DFT results

Calculations on Cd3ZnS2Se2 in No. 8 with MACE-MPA-0 (machine-learned potential) yield an atomic volume of 27 Å3/atom.

Calculations on WTiSe2Te2 in No. 187 with PBE+rVV10L yield a mean density of states in a window of roughly ±0.2 eV centred on EF of 0.513 states/eV per atom.